{"formula": "ScHf4N6", "sg": "C2/m", "xc": "r2SCAN", "energy of formation [eV per atom]": -1.94}
{"formula": "Ag1 Te5", "sg": "P-1, No. 2", "xc": "optB86b-vdW", "energy of formation [eV per atom]": 0.08}
{"formula": "H3 I1 Li1 N1", "sg": "Cmc2_1, No. 36", "xc": "r²SCAN+rVV10", "energy of formation [eV per atom]": -0.76}
{"formula": "OsAsSe", "sg": "P21/c", "xc": "r2SCAN", "energy of formation [eV per atom]": -0.35}